Computed values

Crystal & Symmetry & System & Method & Energy of the first inflection in the phosphorus K-edge XANES in the full core-hole (FCH) approximation [eV] & P K-edge first-peak energy with a full core hole [eV] & X-ray absorption cross section at the first maximum of the phosphorus K edge in the full-core-hole approximation [Mb] & Position of the most intense feature in the phosphorus K-edge spectrum calculated with a full 1s hole [eV] \\
\hline
monoclinic LiMnP2O7 & P2_1 & element: P, hole: whole & r²SCAN, with a whole hole & 2151.6 & 2152.51 & 0.604 & 2152.5 \\